First-principles data

DFT-HSE06 run on α-aluminum fluoride, platinum in an interstitial position (remark: the guest may have taken a host atom's site; this charge state isn't settled) finished: nearest-neighbour Pt–F distance, charge state +4 = 1.89 angstrom, nearest-neighbour Pt–F distance, charge state +3 = 1.93 angstrom